Computed values

[DD-PBE0] single Cl-for-O substitution in an amorphous oxide with cation composition In:Ga:Zn = 2:3:1, O site originally coordinated by two Ga (1.88, 2.02 Å), one Zn (2.12 Å) and one In (2.22 Å) (remark: a learned potential made the glass; not checked against measurements; one site in one model; includes a lasting rearrangement of the glass): reaction energy for filling the oxygen vacancy with ½Cl2 (charge state 0 → +1, Fermi level at the CBM, negative if favorable) = -1.57 eV, reaction energy for filling the oxygen vacancy with ½Cl2 (charge state +2 → +1, Fermi level at the CBM, negative if favorable) = -1.92 eV